1. Na2CuNiF7 (space group Imma): r2SCAN+U shifted to the HSE06 gap n_∞ 1.79, high-frequency dielectric constant ε_∞ 3.21, 589 nm refractive index 2.68, Δn(λ → ∞) 0.164, optical birefringence at 589 nm 0.835, photon energy at which the direct absorption coefficient reaches 1 μm⁻¹ 1.99 eV
2. monoclinic Ag₂Ni₂AsO₆ (space group C2/m): r2SCAN+U mean Bader basin volume V_Bader of Ag 19.7 Å3, mean Bader basin volume V_Bader of Ni 8.5 Å3, mean Bader basin volume V_Bader of As 5.9 Å3, mean Bader basin volume V_Bader of O 11.7 Å3
3. monoclinic CrNpCl₆ (space group C2/m): r2SCAN+U+rVV10 E_above_hull 107 meV/atom, density 4.07 g/cm3, ΔH_f (incl. SOC) -1.805 eV atom⁻¹
4. full-Heusler Fe₂VSi: r2SCAN interband imaginary permittivity ε″ at 0.5 eV 15, interband imaginary permittivity ε″ at 0.75 eV 19, interband imaginary permittivity ε″ at 1 eV 22, interband imaginary permittivity ε″ at 1.25 eV 23, interband imaginary permittivity ε″ at 1.5 eV 25, interband imaginary permittivity ε″ at 2 eV 28
5. LaAu11Al (space group C2/m): r2SCAN interband imaginary permittivity ε″ at 3 eV 9.4, interband imaginary permittivity ε″ at 5 eV 5.5
6. hexagonal Fe₂Ge (space group P6̄2m): r2SCAN bare plasma frequency ω_pl 3.31 eV, r.m.s. Fermi speed 3.57 ×10⁵ m/s, ρλ 23.4 ×10⁻¹⁶ Ω m², lowest Drude plasma frequency 3.08 eV, largest intraband plasma frequency 3.73 eV, resistivity scaling figure of merit ρλ for the best axis 17.5 ×10⁻¹⁶ Ω m²
7. LuFe6Ga6 (space group Immm): r2SCAN (remark: metallic, and in good metals electrons carry most of the heat) ratio of bulk modulus to shear modulus 1.80, longitudinal acoustic velocity 5.19 km/s, sound velocity v_T (shear mode) 2.93 km/s, mean acoustic wave velocity 3.26 km/s, Θ_D 402 K, minimum lattice thermal conductivity 1.1 W/m·K
8. orthorhombic ZrAg₃ (space group Pmmn): r2SCAN elastic constant C11 208 GPa, elastic constant C12 78.1 GPa, elastic constant C13 69.7 GPa, elastic constant C22 166 GPa, elastic constant C23 110 GPa, elastic constant C33 189 GPa
9. monoclinic LaBiO₂Se (space group P2₁/m): r2SCAN shifted to the HSE06 gap photon energy at which the direct absorption coefficient reaches 1 μm⁻¹ 3.51 eV, calculated optical absorption onset relative to E_g 0.41 eV, photon energy at which the direct absorption coefficient reaches 10 μm⁻¹ 3.74 eV, direct absorption coefficient at 589 nm 0.00 per μm, maximum theoretical PV efficiency for a 0.5-micrometer-thick absorber (direct absorption only) 1.1 %
10. trigonal Rb₃YbV₂O₈ (space group P3̄m1): r2SCAN number of 3d electrons per vanadium atom in filled states 3.0, occupied V 3d band center relative to the valence band maximum -3.09 eV, number of 2p electrons per oxygen atom in filled states 4.9, occupied O 2p band center relative to the valence band maximum -2.02 eV
11. hexagonal PrNi₅ (space group P6/mmm): r2SCAN DOS at the Fermi level 0.72 per eV per atom
12. tetragonal Sc₂RuZn (space group P4/mmm): r2SCAN elastic constant C11 195 GPa, elastic constant C12 73.9 GPa, elastic constant C13 74.3 GPa, elastic constant C33 134 GPa, elastic constant C44 52.2 GPa, elastic constant C66 56.5 GPa
13. orthorhombic SrRu₂Ga₅ (space group Immm): r2SCAN DOS at the Fermi level 0.49 per eV per atom
14. monoclinic Ag₂CdSnTe₃S (space group Cm): r2SCAN+rVV10 principal EFG component V_zz at the S site 10.2 ×10²¹ V/m², (V_xx − V_yy)/V_zz at the S site 0.34, unsigned quadrupole coupling constant (QCC) of S 17.1 MHz, maximum sulfur nuclear quadrupole resonance (NQR) frequency 8.72 MHz
15. monoclinic La₄OsPtBr₂ (space group P2/m): r2SCAN+rVV10 density of states at the Fermi energy including spin-orbit interaction 0.29 per eV per atom
16. orthorhombic Eu₃Ga₅ (space group Cmcm): r2SCAN spectral reflectance R(λ) at 450 nm 56 %, spectral reflectance R(λ) at 550 nm 53 %, spectral reflectance R(λ) at 633 nm 51 %, spectral reflectance R(λ) at 650 nm 50 %
17. rhombohedral Rb₂NiPu₃O₁₂ (space group R3̄m): r2SCAN electron DOS mass m_de 4.3 m_e, N_c at 300 K 2.2e+20 cm⁻³, energy offset of the next same-spin conduction band 0.02 eV, opposite-spin CB edge relative to the overall CB minimum 0.35 eV, hole effective mass 2.3 m_e, hole density-of-states effective mass 1.3 m_e
18. tetragonal Cs₃MgF₅ (space group I4/mcm): r2SCAN r2SCAN E_g w/o SOC 5.90 eV
19. monoclinic KNa₃WO₅ (space group C2/m): r2SCAN shifted to the HSE06 gap refractive index for 589 nm light polarised parallel to the b-axis 1.73, refractive index at 589 nm normal to the ab plane 1.75, index of refraction along a at a wavelength of 589 nm 1.86
20. tetragonal Zr₂Pd₉In (space group P4/mmm): r2SCAN elastic constant C11 256 GPa, elastic constant C12 136 GPa, elastic constant C13 136 GPa, elastic constant C33 249 GPa, elastic constant C44 93.1 GPa, elastic constant C66 95.8 GPa
21. rhombohedral Y₄Se₃ (space group R3̄m): r2SCAN+rVV10 interband imaginary permittivity ε″ at 0.5 eV 69, interband imaginary permittivity ε″ at 0.75 eV 57, interband imaginary permittivity ε″ at 1 eV 47, interband imaginary permittivity ε″ at 1.25 eV 29, interband imaginary permittivity ε″ at 1.5 eV 15, interband imaginary permittivity ε″ at 2 eV 6.7
22. Cu3Mo2O8(OH)2 (space group P21/c): r2SCAN+U Curie transition temperature 4.8 K, mean-field critical temperature 7.3 K, Weiss temperature 0.057 K, width of the magnon spectrum 7.1 meV, spin-wave exchange stiffness D 34 meV Å², exchange constant A 0.06 pJ/m
23. monoclinic LaRuP₂ (space group P2₁/m): r2SCAN number of 3p electrons per phosphorus atom in filled states 3.4, occupied P 3p band center relative to the Fermi level -3.97 eV
24. hexagonal Zr₃Co₂RuGa₃ (space group P6̄2m): r2SCAN Co–Ga nearest-neighbor distance 2.58 Å, Ru–Ga nearest-neighbor distance 2.58 Å, Zr–Co nearest-neighbor distance 2.73 Å